RPBE + transition-state theory with r²SCAN vibrations predicts that CuAl (C2/m) (0.2 at.% excess Cu, cell with β = 125°) (remark: the same calculation in r2SCAN missed its lab check on diffusion in compounds; leaves out a mechanism that could be faster; a lower path may exist) has a Arrhenius activation energy at 300 °C of the net-transport (not tracer) diffusivity of Cu (along b) of 1.57 eV, a log10 of the net-transport (not tracer) diffusivity of Cu in cm²/s at 100 °C (along b) of -21.9, a log10 of the net-transport (not tracer) diffusivity of Cu in cm²/s at 300 °C (along b) of -14.7 and a log10 of the net-transport (not tracer) diffusivity of Cu in cm²/s at 400 °C (along b) of -12.7.